crystal  case  theory  remark  result
amorphous indium gallium zinc oxide with an atomic ratio of In:Ga:Zn = 1:4:1  O atom (bonded to 3 Ga and 1 Zn; to 2 Ga and 1 Zn without the defect; 3.34 Å from the defect) at interstitial H (charge -1; as a hydroxyl; nearest metals Ga at 2.5 Å, Zn at 2.5 Å, Ga at 2.5 Å, Ga at 2.5 Å and Ga at 2.7 Å)  HSE06 on r2SCAN geometries  such values missed their lab check; a learned potential made the glass; metals trap two of the electrons, and in HSE06 such forms are almost never as stable as charge +1; includes a lasting rearrangement of the glass  quadrupole coupling C_Q of ¹⁷O -2.07 MHz
amorphous indium gallium oxide with an atomic In:Ga ratio of 1:2  O atom (bonded to 1 In and 2 Ga; 2.42 Å from the defect) at interstitial H (charge -1; as H on metal; nearest metals Ga at 1.6 Å, In at 2.5 Å, Ga at 2.7 Å, Ga at 2.8 Å and In at 3.5 Å)  HSE06 on r2SCAN geometries  such values missed their lab check; a learned potential made the glass; usually not the lowest form at this charge; includes a lasting rearrangement of the glass  quadrupole coupling C_Q of ¹⁷O 6.73 MHz
glassy Ga2O3  O atom (bonded to 3 Ga; 2.94 Å from the defect) at an O vacancy (charge 0; the missing O was bonded to 3 Ga; nearest metals Ga at 1.6 Å, Ga at 1.7 Å, Ga at 1.8 Å, Ga at 3.2 Å and Ga at 3.4 Å)  r²SCAN  such values missed their lab check; a learned potential made the glass  quadrupole coupling C_Q of ¹⁷O 5.11 MHz; field-gradient asymmetry η 0.33
amorphous indium zinc oxide with an atomic In:Zn ratio of 1:2  O atom (bonded to 2 In and 1 Zn at 1.93 to 2.12 Å), defect-free, quenched sample 7  LAK on r2SCAN geometries  such values missed their lab check; a learned potential made the glass; the sign means little, as η is near 1  quadrupole coupling C_Q of ¹⁷O 4.80 MHz
amorphous indium gallium oxide with an atomic In:Ga ratio of 1:5  O atom (bonded to 2 In and 1 Ga at 1.81 to 2.15 Å), defect-free, quenched sample 5  r2SCAN with semicore states  such values missed their lab check; a learned potential made the glass; the sign means little, as η is near 1  quadrupole coupling C_Q of ¹⁷O 3.86 MHz
amorphous In-Ga-Zn oxide (In:Ga:Zn = 1:2:1)  O atom (bonded to 3 Ga at 1.82 to 2.04 Å), defect-free, quenched sample 7  r2SCAN with semicore states  such values missed their lab check; a learned potential made the glass  quadrupole coupling C_Q of ¹⁷O 6.18 MHz
amorphous gallium zinc oxide with an atomic Ga:Zn ratio of 2:1  O atom (bonded to 3 Ga; 2.34 Å from the defect) at interstitial H (charge +1; as a hydroxyl; nearest metals Zn at 2.4 Å, Zn at 2.5 Å, Ga at 2.6 Å, Zn at 2.7 Å and Ga at 3.0 Å)  HSE06 on r2SCAN geometries  such values missed their lab check; a learned potential made the glass; includes a lasting rearrangement of the glass  quadrupole coupling C_Q of ¹⁷O 6.49 MHz
amorphous gallium zinc oxide with an atomic Ga:Zn ratio of 1:5  O atom (bonded to 4 Zn; 3.46 Å from the defect) at an O vacancy (charge +2; the missing O was bonded to 4 Zn; nearest metals Zn at 1.6 Å, Zn at 1.9 Å, Zn at 2.2 Å, Zn at 2.5 Å and Zn at 3.1 Å)  LAK on r2SCAN geometries  such values missed their lab check; a learned potential made the glass; includes a lasting rearrangement of the glass  quadrupole coupling C_Q of ¹⁷O -2.05 MHz
amorphous indium gallium zinc oxide with an atomic ratio of In:Ga:Zn = 2:1:3  O atom (bonded to 2 Ga and 1 Zn; 3.23 Å from the defect) at interstitial H (charge +1; as a hydroxyl; nearest metals Ga at 2.4 Å, Zn at 2.6 Å, Zn at 2.7 Å, In at 2.7 Å and Ga at 3.0 Å)  HSE06 on r2SCAN geometries  such values missed their lab check; a learned potential made the glass  quadrupole coupling C_Q of ¹⁷O 3.93 MHz
amorphous gallium zinc oxide with an atomic Ga:Zn ratio of 1:2  O atom (bonded to 4 Zn; 2.67 Å from the defect) at an O vacancy (charge +2; the missing O was bonded to 1 Ga and 3 Zn; nearest metals Zn at 2.1 Å, Zn at 2.3 Å, Zn at 2.5 Å, Ga at 3.1 Å and Zn at 3.3 Å)  r²SCAN  such values missed their lab check; a learned potential made the glass; includes a lasting rearrangement of the glass  quadrupole coupling C_Q of ¹⁷O 3.73 MHz; field-gradient asymmetry η 0.10
amorphous gallium zinc oxide with an atomic Ga:Zn ratio of 5:1  O atom (bonded to 3 Ga at 1.87 to 2.19 Å), defect-free, quenched sample 8  LAK on r2SCAN geometries  such values missed their lab check; a learned potential made the glass  quadrupole coupling C_Q of ¹⁷O 4.20 MHz
amorphous indium gallium oxide with an atomic In:Ga ratio of 2:1  O atom (bonded to 3 In and 1 Ga; 3.31 Å from the defect) at interstitial H (charge -1; as a hydroxyl; nearest metals In at 2.8 Å, In at 2.9 Å, Ga at 2.9 Å, In at 3.0 Å and In at 3.1 Å)  r²SCAN  such values missed their lab check; a learned potential made the glass; metals trap two of the electrons, and in HSE06 such forms are almost never as stable as charge +1; includes a lasting rearrangement of the glass  quadrupole coupling C_Q of ¹⁷O 2.89 MHz; field-gradient asymmetry η 0.43
amorphous InGaZnO4  O atom (bonded to 1 In, 2 Ga and 1 Zn; 2.59 Å from the defect) at an O vacancy holding one H (charge -1; as H on metal; the missing O was bonded to 2 Ga and 1 Zn; nearest metals Ga at 1.5 Å, Ga at 1.5 Å, Zn at 2.0 Å, Zn at 3.8 Å and In at 3.8 Å)  HSE06 on r2SCAN geometries  such values missed their lab check; a learned potential made the glass; metals trap two of the electrons, and in HSE06 such forms are almost never as stable as charge +1  quadrupole coupling C_Q of ¹⁷O 4.04 MHz
amorphous indium gallium oxide with an atomic In:Ga ratio of 3:1  O atom (bonded to 1 In and 2 Ga; 3.76 Å from the defect) at interstitial H (charge -1; as a hydroxyl; nearest metals In at 2.5 Å, Ga at 2.7 Å, In at 2.8 Å, In at 2.8 Å and In at 3.1 Å)  r²SCAN  such values missed their lab check; a learned potential made the glass; metals trap two of the electrons, and in HSE06 such forms are almost never as stable as charge +1  quadrupole coupling C_Q of ¹⁷O 4.60 MHz; field-gradient asymmetry η 0.20
amorphous gallium zinc oxide with an atomic Ga:Zn ratio of 1:1  O atom (neighbours Ga at 1.86 Å (which has 3 O), Ga at 1.89 Å (4 O), Zn at 1.99 Å (4 O); H at 2.16 Å; 2.16 Å from the defect) at an O vacancy with one H 3.9 Å away (charge -1; as H on metal; the missing O was bonded to 3 Ga; the metals nearest to the vacant site are Ga at 1.3 Å, Ga at 1.5 Å, Zn at 1.8 Å, Zn at 3.2 Å and Zn at 3.3 Å)  HSE06 on r2SCAN geometries  such values missed their lab check; a learned potential made the glass; metals trap two of the electrons  quadrupole coupling C_Q of ¹⁷O 6.50 MHz; field-gradient asymmetry η 0.13
amorphous In-Zn oxide (In:Zn = 5:1)  O atom (bonded to 4 In; 3.37 Å from the defect) at an O vacancy holding two H (charge 0; as two H on metals; the missing O was bonded to 2 In and 1 Zn; nearest metals Zn at 2.0 Å, In at 2.2 Å, In at 2.5 Å, Zn at 2.7 Å and In at 3.5 Å)  LAK on r2SCAN geometries  such values missed their lab check; a learned potential made the glass; includes a lasting rearrangement of the glass  quadrupole coupling C_Q of ¹⁷O -4.30 MHz
amorphous indium gallium zinc oxide with an atomic ratio of In:Ga:Zn = 2:3:1  O atom (bonded to 1 In, 1 Ga and 1 Zn; 3.20 Å from the defect) at an O vacancy (charge +2; the missing O was bonded to 2 Ga and 1 Zn; nearest metals Zn at 2.2 Å, In at 2.5 Å, Ga at 2.7 Å, Ga at 3.0 Å and Zn at 3.2 Å)  HSE06 on r2SCAN geometries  such values missed their lab check; a learned potential made the glass  quadrupole coupling C_Q of ¹⁷O 6.27 MHz
amorphous indium gallium zinc oxide with an atomic ratio of In:Ga:Zn = 10:1:1  O atom (neighbours Zn at 1.92 Å (which has 5 O), In at 2.08 Å (5 O), In at 2.33 Å (6 O), In at 2.34 Å (3 O); 3.54 Å from the defect) at an O vacancy with one H 2.1 Å away (charge -1; as H on metal; the missing O was bonded to 3 In and 1 Zn; the metals nearest to the vacant site are In at 1.6 Å, In at 1.8 Å, Zn at 2.4 Å, In at 2.8 Å and In at 3.5 Å)  r²SCAN  such values missed their lab check; a learned potential made the glass; it may ionize in a larger cell; metals trap two of the electrons, and in HSE06 such forms are almost never as stable as charge +1  quadrupole coupling C_Q of ¹⁷O 2.04 MHz; field-gradient asymmetry η 0.34
amorphous indium zinc oxide with an atomic In:Zn ratio of 1:3  O atom (bonded to 1 In and 2 Zn; to 1 In and 3 Zn without the defect; 2.67 Å from the defect) at interstitial H (charge +1; as a hydroxyl; nearest metals Zn at 2.4 Å, Zn at 2.4 Å, Zn at 2.5 Å, Zn at 2.5 Å and In at 3.0 Å)  LAK on r2SCAN geometries  such values missed their lab check; a learned potential made the glass; includes a lasting rearrangement of the glass; the sign means little, as η is near 1  quadrupole coupling C_Q of ¹⁷O -3.32 MHz
amorphous indium gallium zinc oxide with an atomic ratio of In:Ga:Zn = 1:3:6  O atom (of a hydroxyl; neighbours Zn at 1.96 Å (which has 4 O), Zn at 2.01 Å (4 O); H at 0.969 Å; 0.97 Å from the defect) at interstitial H (charge -1; as a hydroxyl; nearest metals Ga at 2.3 Å, Zn at 2.3 Å, Zn at 2.6 Å, Zn at 2.7 Å and Zn at 2.8 Å)  r²SCAN  such values missed their lab check; a learned potential made the glass; metals trap two of the electrons, and in HSE06 such forms are almost never as stable as charge +1  quadrupole coupling C_Q of ¹⁷O -6.17 MHz; field-gradient asymmetry η 0.48
amorphous In-Ga-Zn oxide (In:Ga:Zn = 3:1:1)  O atom (bonded to 1 In, 1 Ga and 2 Zn; 3.40 Å from the defect) at an O vacancy with one H 2.8 Å away (charge -1; as H on metal; the missing O was bonded to 3 In; the metals nearest to the vacant site are In at 1.6 Å, In at 1.8 Å, In at 2.3 Å, In at 3.2 Å and Ga at 3.6 Å)  LAK on r2SCAN geometries  such values missed their lab check; a learned potential made the glass; it may ionize in a larger cell; metals trap two of the electrons, and in HSE06 such forms are almost never as stable as charge +1  quadrupole coupling C_Q of ¹⁷O 2.21 MHz
amorphous indium zinc oxide with an atomic In:Zn ratio of 1:5  O atom (bonded to 2 In and 2 Zn; 3.70 Å from the defect) at an O vacancy (charge +2; the missing O was bonded to 4 Zn; nearest metals Zn at 1.9 Å, Zn at 1.9 Å, Zn at 2.1 Å, Zn at 2.3 Å and Zn at 3.4 Å)  LAK on r2SCAN geometries  such values missed their lab check; a learned potential made the glass; includes a lasting rearrangement of the glass  quadrupole coupling C_Q of ¹⁷O -2.37 MHz
amorphous indium gallium zinc oxide with an atomic ratio of In:Ga:Zn = 4:1:1  O atom (bonded to 2 In and 2 Ga; 3.47 Å from the defect) at interstitial H (charge -1; as a hydroxyl; nearest metals In at 2.6 Å, In at 2.7 Å, In at 2.7 Å, In at 3.0 Å and In at 3.1 Å)  HSE06 on r2SCAN geometries  such values missed their lab check; a learned potential made the glass; it may ionize in a larger cell; metals trap two of the electrons, and in HSE06 such forms are almost never as stable as charge +1  quadrupole coupling C_Q of ¹⁷O 3.99 MHz
amorphous indium zinc oxide with an atomic In:Zn ratio of 2:1  O atom (bonded to 2 In and 2 Zn; 3.63 Å from the defect) at interstitial H (charge +1; as a hydroxyl; nearest metals Zn at 2.4 Å, In at 2.6 Å, In at 2.8 Å, In at 2.9 Å and In at 3.0 Å)  r²SCAN  such values missed their lab check; a learned potential made the glass; the structure isn't a minimum in HSE06  quadrupole coupling C_Q of ¹⁷O 1.83 MHz; field-gradient asymmetry η 0.66